r2SCAN predicts that hexagonal AgCaSb [P-62m] has a formation energy of -0.81 eV/atom. r2SCAN+U predicts that hexagonal Pu2O3 has a formation energy of -3.47 eV/atom. When it is measured, the formation enthalpy is -1656 kJ/mol (β (A), La2O3 type hexagonal). r2SCAN predicts that RhInSn2 [Cmcm] has a field gradient Vzz (Rh) of 1.01 ×10²¹ V/m², a field gradient's asymmetry (Rh) of 0.77, a field gradient Vzz (In) of 17.8 ×10²¹ V/m², a field gradient's asymmetry (In) of 0.78, a quadrupole coupling size (In) of 332 MHz and a highest NQR line (In) of 52.4 MHz. r2SCAN with spin–orbit coupling predicts that monoclinic TiMgI4 [P2/m] has a magnetic anisotropy constant of 0.059 MJ/m³ and a magnetic anisotropy energy of 0.076 meV per magnetic atom. r2SCAN+U gives TlMgUBr6 [P-31c] an electrons per atom (filled shells, Tl 6s) of 2.0, a band centre from the valence band top (filled shells, Tl 6s) of -5.03 eV, an electrons per atom (filled shells, Tl 6p) of 0.7, an electrons per atom (filled shells, U 6d) of 1.7, an electrons per atom (filled shells, U 5f) of 3.2 and a band centre from the valence band top (filled shells, U 5f) of -0.06 eV. r2SCAN predicts that MoFeP2 [P63/mmc] has a states at the Fermi level per eV per atom of its element (Mo 4d) of 0.36, a states at the Fermi level per eV per atom of its element (Fe 3d) of 0.71 and a states at the Fermi level per eV per atom of its element (P 3p) of 0.080. HSE06 predicts that orthorhombic PuInSc2O8 [Cmmm] has a calculated band gap of 2.58 eV. r2SCAN predicts that tetragonal PtNbZr2 [P4/mmm] has a mean Bader charge (Zr) of 1.19 e, a mean Bader charge (Nb) of -0.30 e and a mean Bader charge (Pt) of -2.07 e.